| Formula | System | Functional | Remark | Rh 3d5/2 BE (vs. E_F, one-point calibration to experiment) [eV] | ΔE_B(Rh 3d5/2) relative to the substrate line [eV] |
|---|---|---|---|---|---|
| bare (111)-oriented rhodium surface | surface Rh atom (bonded to H and 9 Rh; level with the adsorbate-free surface's top heavy atom; one of 2 alike) beside reacted CH2 (split into CH (on Rh) and H (on Rh)), coverage 1.01 × 10¹⁴ cm⁻² | RPBE ΔSCF on r²SCAN+rVV10 geometries | other products may be lower | 306.75 | -0.47 |